First-principles data

monoclinic BiO(AsO4) (C2/c, #15) was studied in HSE06 hybrid DFT, where its computed least direct gap equals 2.39 eV and its computed band gap with spin-orbit coupling equals 2.42 eV.
A neutral iron vacancy defect (VFe) in cubic ScFeRh2 (Fm-3m, #225) was studied in r2SCAN meta-GGA, where its change of the net moment by a vacancy equals -3.94 μB.